ωB97M-V//r2SCAN+rVV10 predicts that the reaction O-Hf(NEt2)3* → O-Hf(NHEt)(NEt2)2* + CH2=CH2 (alkene elimination; following O-H* + Hf(NEt2)4 → O-Hf(NEt2)3* + HNEt2; the grafted Hf is bonded to one O and one OH of the surface) on alpha-cristobalite SiO<sub>2</sub> (101) surface, single silanol coverage 4.9 /nm² (in-plane supercell area 1.63 nm²) (remark: not checked against measurements) has a forward barrier from an intermediate state of 2.93 eV and an activation energy of the reverse reaction starting from an intermediate of 1.48 eV.